Calculations on Ba7In2SbN2 in Cmmm with r2SCAN+rVV10, for the best-conducting or the mean polarisation yield a first plasmon energy Ep (best-conducting or mean polarisation) of 9.50 eV.
With r2SCAN, for the best-conducting or the mean polarisation, we obtain for cubic PtMo2Mg in #216 a first plasmon energy Ep (best-conducting or mean polarisation) of 13.08 eV.
With r2SCAN, for the best-conducting or the mean polarisation, we obtain for hexagonal IrTi3C2 in #194 (remark: above a zero of ε1 at 0.54 eV that is too damped to count) a first plasmon energy Ep (best-conducting or mean polarisation) of 11.88 eV.
Calculations on trigonal ZnTc2Zr3 in #164 (wavelength: 633, thickness: 10) with PBE, for the best-conducting or the mean polarisation yield a first plasmon energy Ep (best-conducting or mean polarisation) of 14.25 eV.
Calculations on Th3CSb in Cmcm with r2SCAN, for the best-conducting or the mean polarisation yield a first plasmon energy Ep (best-conducting or mean polarisation) of 14.70 eV.
With PBEsol, for the best-conducting or the mean polarisation, we obtain for MgPtSi in F-43m (wavelength: 633, thickness: 10) (remark: above a zero of ε1 at 2.85 eV that is too damped to count) a first plasmon energy Ep (best-conducting or mean polarisation) of 16.58 eV.
Calculations on 1T-tantalum(IV) sulfide in #164 with r2SCAN, for the best-conducting or the mean polarisation (remark: above a zero of ε1 at 2.75 eV that is too damped to count) yield a first plasmon energy Ep (best-conducting or mean polarisation) of 21.88 eV.
With r2SCAN, for the best-conducting or the mean polarisation, we obtain for monoclinic In2Mg2Li in #12 a first plasmon energy Ep (best-conducting or mean polarisation) of 11.35 eV.
Calculations on Lu2GeC in P63/mmc with r2SCAN+rVV10, for the best-conducting or the mean polarisation yield a first plasmon energy Ep (best-conducting or mean polarisation) of 16.94 eV.
Calculations on orthorhombic ZrTlTe3 in #59 with r2SCAN+rVV10, for the best-conducting or the mean polarisation yield a first plasmon energy Ep (best-conducting or mean polarisation) of 15.62 eV.
With r2SCAN, for the best-conducting or the mean polarisation, we obtain for hexagonal BeNiHf in #187 (wavelength: 1064, thickness: 10) a first plasmon energy Ep (best-conducting or mean polarisation) of 17.85 eV.
Calculations on orthorhombic CoMg2BaH8 in #47 (wavelength: 633, thickness: 10) with r2SCAN, for the best-conducting or the mean polarisation yield a first plasmon energy Ep (best-conducting or mean polarisation) of 1.93 eV.
With r2SCAN, for the best-conducting or the mean polarisation, we obtain for ScZr3Ni2 in Pmc21 (remark: above a zero of ε1 at 0.62 eV that is too damped to count) a first plasmon energy Ep (best-conducting or mean polarisation) of 15.25 eV.
With r2SCAN, for the best-conducting or the mean polarisation, we obtain for η-Zn2Mg in #194 a first plasmon energy Ep (best-conducting or mean polarisation) of 12.20 eV.
Calculations on hexagonal Ir2Y in #194 (wavelength: 633, thickness: 10) with r2SCAN, for the best-conducting or the mean polarisation yield a first plasmon energy Ep (best-conducting or mean polarisation) of 10.26 eV.
With r2SCAN+rVV10, for the best-conducting or the mean polarisation, we obtain for rhombohedral Rb2C6H in #166 a first plasmon energy Ep (best-conducting or mean polarisation) of 2.47 eV.
Calculations on tetragonal GaMgSc2C in #123 with r2SCAN, for the best-conducting or the mean polarisation yield a first plasmon energy Ep (best-conducting or mean polarisation) of 13.39 eV.
Calculations on YGa3 in Pm-3m with r2SCAN, for the best-conducting or the mean polarisation yield a first plasmon energy Ep (best-conducting or mean polarisation) of 14.22 eV.
With r2SCAN+rVV10, for the best-conducting or the mean polarisation, we obtain for trigonal In5CaN2 in #164 (wavelength: 633, thickness: 10) (remark: above a zero of ε1 at 1.20 eV that is too damped to count) a first plasmon energy Ep (best-conducting or mean polarisation) of 12.42 eV.
With r2SCAN, for the best-conducting or the mean polarisation, we obtain for tetragonal Pt2SrGe2 in #139 a first plasmon energy Ep (best-conducting or mean polarisation) of 14.32 eV.
Calculations on trigonal InPt2Se3 in #164 with r2SCAN+rVV10, for the best-conducting or the mean polarisation yield a first plasmon energy Ep (best-conducting or mean polarisation) of 20.16 eV.
Calculations on Mg2HfRu2 in I4/mmm with r2SCAN, for the best-conducting or the mean polarisation (remark: above a zero of ε1 at 2.38 eV that is too damped to count) yield a first plasmon energy Ep (best-conducting or mean polarisation) of 12.44 eV.
With r2SCAN+rVV10, for the best-conducting or the mean polarisation, we obtain for hexagonal In2La2I in #194 (wavelength: 633, thickness: 10) a first plasmon energy Ep (best-conducting or mean polarisation) of 11.58 eV.
With r2SCAN+rVV10, for the best-conducting or the mean polarisation, we obtain for Lu4NH4 in P3m1 a first plasmon energy Ep (best-conducting or mean polarisation) of 16.55 eV.